Simulation summary

When Nb on Hf's site in monoclinic HfO2 (P21/c) (charge 0, spin 1/2, about C1 symmetry, nucleus: Nb with 7 O at 2.00 to 2.26 Å, part of the defect and with the most spin) is calculated with DD-PBE0 on HSE06 geometries, the site spin magnetisation (Voronoi-cell integration) is 0.771 electrons.

We ran PBEsol on HSE06 geometries on Ga on Si's site next to Ga on Si's site in 4H-SiC (P63mc) (4H polytype, charge -1, spin 1/2, on the hexagonal site of Si and the hexagonal site of Si, about Cs symmetry, nucleus: Si with 4 C at 1.83 to 1.89 Å, 1.83 Å from the atom with the most spin) and found that its site spin magnetisation (Voronoi-cell integration) is 0.004 electrons.